Computed values

Q: What does HSE06 ΔSCF on r²SCAN+rVV10 geometries give for a Cl atom (bonded to Hf of the surface) of reacted MoO2Cl2 (split into ClMoO2 (on Hf and O) and Cl (on Hf)) on pristine (001) facet of m-HfO2 (0.95 nm⁻² coverage) (remark: its lab check passed, but had no case like this; the surface is metastable, as it has a lower form; other products may be lower)?
A: The EB(Cl 2p3/2) (adsorbate-free surface E_vac = 0, calibrated to one experimental line) is 203.53 eV.

Q: What does r²SCAN ΔSCF on r²SCAN+rVV10 geometries give for a Cl atom (in C2H6ClSi; bonded to Si) of reacted SiMe2Cl2 (split into C2H6ClSi (on O) and Cl (with no bond to the surface)) on Al2O3 (amorphous, 7.2 surface OH per nm²) (0.90 nm⁻² coverage) (remark: its lab check passed, but had no case like this; one small patch, and a learned potential made the glass; the surface is metastable, as it has a lower form; other products may be lower)?
A: The EB(Cl 2p3/2) (adsorbate-free surface E_vac = 0, calibrated to one experimental line) is 204.94 eV.

Q: What does r²SCAN ΔSCF on r²SCAN+rVV10 geometries give for a Cl atom (in Cl3H2MoN; bonded to Mo; one of 2 alike) of the adsorbed product of the step O-MoCl4* + NH3 → O-MoCl3(NH2)* + HCl (earlier: MoCl5 binds at O-H and loses Cl as HCl) on low-cristobalite SiO2 (101) facet terminated by single silanols at 4.9/nm² (0.61 nm⁻² coverage) (remark: its lab check passed, but had no case like this; the product may have lower forms)?
A: The EB(Cl 2p3/2) (adsorbate-free surface E_vac = 0, calibrated to one experimental line) is 205.11 eV.

Q: What does r²SCAN ΔSCF on r²SCAN+rVV10 geometries give for a Cl atom (bonded to B; one of 3 alike) of intact adsorbed BCl3 on bare Si(100) p(2×2) surface with tilted dimers (0.85 nm⁻² coverage) (remark: its lab check passed, but had no case like this; at best metastable, as a reacted form is lower)?
A: The EB(Cl 2p3/2) (adsorbate-free surface E_vac = 0, calibrated to one experimental line) is 203.24 eV.

Task: estimate the RPBE ΔSCF on r²SCAN+rVV10 geometries result for a Cl atom (in Cl3W; bonded to W, and to 3 Mo of the surface) of the adsorbed product of the step WCl4* → WCl3* + Cl* (earlier: WCl5 dissociates at its bond to Cl) on pristine molybdenum (110) substrate (0.89 nm⁻² coverage) (remark: its lab check passed, but had no case like this; the product may have lower forms).
Answer: BE(Cl 2p3/2) relative to the Fermi edge with single-line experimental calibration 199.73 eV

Q: What does RPBE ΔSCF on r²SCAN+rVV10 geometries give for a Cl atom (in Cl3W; bonded to W) of reacted WCl5 (split into Cl3W (on Ru) and 2 × Cl (on Ru)) on pristine ruthenium (0001) substrate (0.99 nm⁻² coverage) (remark: its lab check passed, but had no case like this; other products may be lower)?
A: The BE(Cl 2p3/2) relative to the Fermi edge with single-line experimental calibration is 197.88 eV.

Task: estimate the RPBE ΔSCF on r²SCAN+rVV10 geometries result for a Cl atom (bonded to Si of the surface) of reacted SiCl2 (split into ClSi (on Ni and Si) and Cl (on Si)) on bare, unpassivated NiSi(010) (space group No. 62, Pnma setting, b shortest) (0.89 nm⁻² coverage) (remark: its lab check passed, but had no case like this; the thin slab distorts; the surface is metastable, as it has a lower form; other products may be lower).
Answer: BE(Cl 2p3/2) relative to the Fermi edge with single-line experimental calibration 198.61 eV

Task: estimate the PBEsol ΔSCF on r²SCAN+rVV10 geometries result for a Cl atom (in Cl4Mo; bonded to Mo, and to Cu of the surface; one of 2 alike) of the adsorbed product of the step MoCl5 → MoCl4* + Cl* on bare Cu(111) (coverage 1.14 per nm²) (remark: its lab check passed, but had no case like this; the product may have lower forms).
Answer: BE(Cl 2p3/2) relative to the Fermi edge with single-line experimental calibration 198.39 eV